Compound, Symmetry, Case, Functional, Remark, Result
YAuSe₂, R-3m, -, WC, -, ΔE_f -1.07 eV atom⁻¹
Ag2SeS, Cm, -, r2SCAN-L, -, electronic density of states near the Fermi level (within about 0.4 eV) 0.409 states/eV per atom; mixing energy relative to AgSe and AgS in the C2/m structure 1.112 meV atom⁻¹
Cu₂MnGeSe₄, I-42m, -, HSE, -, largest single-site spin moment (m_max) 4.554 μ_B
Y₃RuZn₂, P4/mmm, -, PET-OMat-S (machine-learned potential), without LO-TO splitting, highest-frequency Γ mode without LO–TO splitting 190 cm^-1
AgTaWMo, Pmmm, -, HSE, -, electronic density of states near the Fermi level (within about 0.2 eV) 0.545 states/eV per atom; average Fermi velocity 4.168 10⁵ m/s; G_Hill 59.75 GPa; E_Hill 165.0 GPa; Poisson's ratio from the Hill-averaged bulk and shear moduli 0.381; longitudinal acoustic velocity (polycrystalline average) 4.656 km s⁻¹
TaS₂, R-3m, -, r2SCAN+D3(BJ), -, electronic density of states near the Fermi level (within about 0.2 eV) 0.505 states/eV per atom; average Fermi velocity 5.301 10⁵ m/s
CdPbTe₂, R3m, -, MACE-MPA-0 (machine-learned potential), without LO-TO splitting, highest-frequency Γ mode without LO–TO splitting 143 cm^-1
LaO2, Fm-3m, -, AM05, -, electronic density of states near the Fermi level (within about 0.2 eV) 1.893 states/eV per atom; average Fermi velocity 1.656 10⁵ m/s
ordered Cd₀.₂₅Hg₀.₇₅S, I-42m, -, r²SCAN, -, "lowest optical phonon frequency at Γ (imaginary shown as negative) 22.76 cm^-1; directionally averaged lattice thermal conductivity κ_L at room temperature 0.682 W/(m·K); in-plane (⊥ c) lattice thermal conductivity at room temperature 0.695 W/(m·K); c-axis phonon thermal conductivity κ_ph at room temperature 0.656 W/(m·K); κ_l,avg (300 K, no isotope scattering) 0.685 W/(m·K)"
V₃Al, P4/mmm, -2.4% biaxial strain in the (100) plane, HSE, -, average volume per atom 13.2 Å³/atom
LaNi₂AsN, Cmcm, -, r2SCAN+rVV10, doubtful: it includes the strain energy of another functional's geometry, ΔE_f -0.90 eV atom⁻¹
Sr₂HgF₆, Immm, -, r²SCAN, -, calculated band gap 3.65 eV